Simulation summary

* gaseous MoCl5(py)⁻, triplet, anion of: pentachloro(pyridine)molybdenum: ωB97X-D3(BJ) highest Hirshfeld spin population on one Cl atom 0.10, Hirshfeld spin population on the pyridine ligand 0.03
* gaseous LaCl3(PMe3)⁻, doublet, anion of: trichloro(trimethylphosphine)lanthanum: ωB97X-D3(BJ) highest Hirshfeld spin population on one Cl atom 0.02, Hirshfeld spin population on the trimethylphosphine ligand 0.15